r2SCAN meta-GGA predicts that NdRh4B4 in P42/nmc has a C$_{11}$ of 434 GPa, a C$_{12}$ of 140 GPa, a C$_{13}$ of 146 GPa, a C$_{33}$ of 402 GPa, a C$_{44}$ of 73.5 GPa and a C$_{66}$ of 104 GPa.